Calculated properties

formula & space group & case & functional & remark & energy of formation [eV/atom] \\
\hline
ZrTi2VSi4 & Pmmm & - & r2SCAN+rVV10 & doubtful: it includes the strain energy of another functional's geometry & -0.46 \\
MnCoPt2Pd2Ni2 & Pmmm & (2+2) SL & vdW-DF2 & doubtful: it includes the strain energy of another functional's geometry & 0.02 \\